Computed values

DFT (PBEsol) run on tetragonal TiH2, O on the H site, x_O = 25% finished: density of states within about 0.4 eV of the Fermi energy = 0.374 states/eV per atom
MACE-MPA-0 (machine-learned potential) run on VAg3 intermetallic (#221), (1 1 1) facet, 9.5 Å thick film finished: surface energy γ = 0.8 J/m^2
DFT (PBEsol) run on Hf2N2O (#139), neutral vacancy on the N sublattice, supercell size: 25 atoms (remark: doubtful) finished: calculated largest gap near EF = 1.046 eV
HSE06@PBE run on ordered MoSe1.5Te0.5 (#26), atomically thin sheet, N = 2 layers (remark: doubtful) finished: electron affinity χ = 3.3 eV
DFT-LDA run on CoAg intermetallic (#187), (11-20) facet, 6.8 Å thick film finished: density of states within about 0.2 eV of the Fermi energy = 1.248 states/eV per atom, spin polarisation in the vicinity of the Fermi level = -75.26 %, highest spin moment of any atom = 1.768 Bohr magnetons
DFT (PBEsol) run on beta-PtI2, (0 0 1) facet, 10.0 Å thick film finished: calculated lowest direct band-gap energy E_dir = 0.562 eV
DFT (PBE) run on PtTe (platinum telluride) (#194), (10-10) facet, 18.3 Å thick film finished: density of states within about 0.2 eV of the Fermi energy = 0.535 states/eV per atom
DFT (PBE) run on HfTiCN (#123), with -1% equibiaxial strain parallel to (001) in the ordered crystal's frame finished: density of states within about 0.4 eV of the Fermi energy = 0.267 states/eV per atom